Calculated properties

We ran DFT-PBEsol on ordered MoSn₁.₅Si₀.₅ in Fmm2, no. 42 and found that its density of states within about 0.2 eV of the Fermi level is 0.439 states/eV per atom, its shear modulus (Hill average) is 86.54 GPa, its Young's modulus (Hill average) is 215.5 GPa, its Poisson's ratio (Hill average) is 0.245, its longitudinal speed of sound in a polycrystal is 5.530 km/s and its transverse speed of sound in a polycrystal is 3.214 km/s.
When LiTcF₆ in Fm3̄m, no. 225 is calculated with DFT-r2SCAN (remark: without LO-TO splitting), the top optical phonon is 693 cm⁻¹.
We ran MACE-MPA-0 (machine-learned potential) on Rb₂CaThS₄ in P2/m, no. 10 (remark: without LO-TO splitting) and found that its top optical phonon is 276 cm⁻¹.
When Li2GaVO4 in I-4 is calculated with HSEsol, the elastic constant C44 is 66.78 GPa, the largest spin moment on one atom is 1.575 μB, the Poisson's ratio (Hill average) is 0.316, the longitudinal speed of sound in a polycrystal is 6.219 km/s, the transverse speed of sound in a polycrystal is 3.223 km/s and the elastic Debye temperature is 485.8 K.